We ran DFT (PBEsol) on HfZrO₄ (space group R-3m, no. 166) (under an applied pressure of 6 GPa) and found that its average electron effective mass is 0.80 m_e.
When SrAl₂ZrO₆ (space group R32, no. 155) is calculated with r2SCAN meta-GGA, the volume per atom is 10.2 Å^3/atom.